Computed values

SevenNet-l3i5 (machine-learned potential) gives Ta incorporated on the Hf sublattice (TaHf) in t-HfO2 (1 out of 8) a substitutional energy of 2.89 eV.
r2SCAN+D3(BJ) gives Ge incorporated on the N sublattice (GeN) in AcN in P63mc, No. 186 (1 out of 24) (remark: doubtful: it includes the strain energy of another functional's geometry) a substitutional energy of 3.05 eV.
DFT-PBE gives V substituting for W in HfWO4 in Cmmm (1 in 4) (remark: doubtful: it includes the strain energy of another functional's geometry) a substitutional energy of -2.45 eV.
PET-OMAD-S (machine-learned potential) gives Sb incorporated on the Sn sublattice (SbSn) (next to 6 As) in Sn4As3P in Pm-3m, No. 221 (1 out of 16) a substitutional energy of 0.29 eV.
MACE-MPA-0 (machine-learned potential) gives O substituting for N in WC-type NbN in P-6m2 (1 in 18) a substitutional energy of -0.68 eV.
DFT (LDA) gives P incorporated on the Se sublattice (PSe) in CdIn2Se4 in P-42m, No. 111 (1 out of 16) a substitutional energy of 1.97 eV.
SCAN gives Ti incorporated on the Zr sublattice (TiZr) in t-ZrO2 (1 out of 8) (remark: doubtful: it includes the strain energy of another functional's geometry) a substitutional energy of 1.55 eV.
DFT-r2SCAN gives In incorporated on the Al sublattice (InAl) in AlN (1 out of 18) (remark: doubtful) a substitutional energy of 3.75 eV.